DFT results

AlP (F-43m) with O on 3.12% of the P sites (7.6×10²⁰ cm⁻³) (periodic array of neutral dopants, at the undoped r2SCAN lattice, site symmetry 3m, no spin-orbit coupling) was studied in DFT-r2SCAN (remark: not checked against measurements; other states lie between the host-like edges), where its computed change in the band gap on doping (between the host-like band edges) equals 0.053 eV.
the reaction Mo((CH3)3CN)2(N(CH3)2)2* → Mo((CH3)3CN)(N(CH3)2)2* + (CH3)3CN* on Mo(321) precovered with 16.2 B per nm² (1.67 nm² cell) was studied in harmonic transition-state theory on r²SCAN+rVV10//rev-vdW-DF2 (remark: the same calculation in rev-vdW-DF2 missed its lab check on clean surfaces' barriers; an adsorbed state may be short-lived; the barrier may be far too high, as the path may not begin at the reactant's lowest pose; the surface itself rearranges; only an estimate, as no saddle converged; may be too fast, as any rise to the separated fragments isn't counted), where its log10 of the forward rate constant in s⁻¹ (200 °C) equals 2.9, its log10 of the forward rate constant in s⁻¹ (300 °C) equals 4.6 and its log10 of the forward rate constant in s⁻¹ (400 °C) equals 5.7.